First-principles data

Q: What does Boltzmann equation in the hybrid HSE06 give for TlPb₃Cu₂GaSiO₈ [P1̄] (temperature: 300) (remark: relaxed again to a volume 8% larger than its try's)?
A: The mean lattice thermal conductivity at 300 K by the Boltzmann equation in HSE06 is 0.57 W/(m K), the lattice thermal conductivity in its worst direction at 300 K by the Boltzmann equation in HSE06 is 0.33 W/(m K), the ratio of the best direction's lattice thermal conductivity to the worst's at 300 K by the Boltzmann equation in HSE06 is 2.20, the mean width of the phonons, as a share of their frequency, in HSE06 at 300 K is 4.3 % and the share of the lattice thermal conductivity that is tunnelling between modes in HSE06 at 300 K is 35 %.